According to r2SCAN+rVV10, tetragonal Tl₂ZnGeTe₄ (space group I4̄2m, tetragonal) has a net moment of 0.00 μB per atom.

According to r2SCAN+rVV10, orthorhombic cesium magnesium telluride (Cs₂MgTe₂) (space group Ibam, orthorhombic) has a net moment of 0.00 μB per atom.

At the r2SCAN0 level, triclinic calcium yttrium zirconium oxide (Ca₁₆YZr₁₅O₄₈) (space group P1̄, triclinic) shows a net moment of 0.01 μB per atom.

At the r²SCAN level, trigonal technetium aluminum carbide (TcAl₁₅C₈) (space group P3m1, trigonal) (remark: the magnetic order is undecided) shows a net moment of 0.03 μB per atom.

According to r2SCAN+rVV10, La4ZnTe3 (space group Pm-3m) has a net moment of 0.00 μB per atom.

According to r2SCAN+rVV10, monoclinic cobalt palladium niobium sulfide (Co₂PdNb₄S₁₂) (space group C2/m, monoclinic) has a net moment of 0.00 μB per atom.

At the r²SCAN level, hexagonal Ti-V-Ni-Al compound Ti₂VNi₁₂Al (space group P6̄m2, hexagonal) shows a net moment of 0.00 μB per atom.

At the r²SCAN level, tetragonal samarium iridium silicide (SmIr₂Si₂) (space group I4/mmm, tetragonal) (remark: 4f moments left out) shows a net moment of 0.00 μB per atom.

At the r²SCAN level, CoPdGe2 (space group Pmc21) shows a net moment of 0.00 μB per atom.

According to r²SCAN, cubic radium vanadium oxide (Ra₆VO₈) (space group Fm3̄m, cubic) has a net moment of 0.00 μB per atom.

At the r²SCAN level, Y4Ga2O9 (space group P21/c) shows a net moment of 0.00 μB per atom.

According to r²SCAN, orthorhombic Rb₂CdGeSe₄ (space group Fddd, orthorhombic) has a net moment of 0.00 μB per atom.